First-principles data

| formula | space group | case | method | remark | principal ⁵⁷Fe hyperfine value (smallest in size) [MHz] | principal ⁵⁷Fe hyperfine value (middle in size) [MHz] | principal ⁵⁷Fe hyperfine value (largest in size) [MHz] | core-polarization part of the isotropic ⁵⁷Fe hyperfine coupling [MHz] |
|---|---|---|---|---|---|---|---|---|
| wurtzite GaN | P6$_{3}$mc | complex of Fe substituting for Ga and Be substituting for Ga, charge -1, spin 5/2, about C1 symmetry, nucleus: Fe with 4 N at 1.95 to 1.99 Å, part of the defect and with the most spin | hybrid DFT (HSE06) | transition-metal guests' couplings missed their lab check; the orbital term is left out, and may be large | -14.9 | -15.1 | -15.1 | -27.3 |
| zinc blende InP | - | Fe substituting for In, charge -1, spin 2, about D2d symmetry, nucleus: Fe with 4 P at 2.43 Å, part of the defect and with the most spin | hybrid DFT (HSE06) | transition-metal guests' couplings missed their lab check; the orbital term is left out, and may be large | 0.48 | -15.8 | -15.8 | -29.4 |